Q: What does r2SCAN with half a core hole give for an O atom (neighbours Ga at 1.86 Å (which has 4 O), Ga at 1.97 Å (5 O), In at 2.11 Å (6 O); 2.4 Å from the defect) at an O vacancy (charge 0; the missing O was bonded to 2 Ga and 1 Zn; nearest metals Zn at 1.5 Å, Ga at 1.6 Å, Ga at 2.3 Å, Ga at 2.5 Å and Ga at 3.4 Å) in amorphous In-Ga-Zn oxide (In:Ga:Zn = 2:1:1) (1 eV broadening, energy scale calibrated to ZnO's measured peak) (remark: not checked against measurements; a learned potential made the glass)?
A: The peak cross-section of the O K-edge absorption (1st of 3 peaks) is 1.06 Mb, the peak cross-section of the O K-edge absorption (2nd of 3 peaks) is 0.86 Mb and the peak cross-section of the O K-edge absorption (3rd of 3 peaks) is 0.54 Mb.

Q: What does LAK with a full core hole on r2SCAN geometries give for an O atom (neighbours In at 2.03 Å (which has 5 O), In at 2.09 Å (6 O), In at 2.16 Å (4 O); 3.35 Å from the defect) at an O vacancy (charge 0; the missing O was bonded to 3 In and 1 Ga; nearest metals In at 1.7 Å, Ga at 1.8 Å, In at 2.4 Å, In at 2.6 Å and Zn at 3.3 Å) in amorphous InGaZnO4 of low density (5.53 g/cm³) (1 eV broadening, energy scale calibrated to ZnO's measured peak) (remark: not checked against measurements; a learned potential made the glass)?
A: The peak cross-section of the O K-edge absorption (1st of 3 peaks) is 1.17 Mb, the peak cross-section of the O K-edge absorption (2nd of 3 peaks) is 0.63 Mb and the peak cross-section of the O K-edge absorption (3rd of 3 peaks) is 0.54 Mb.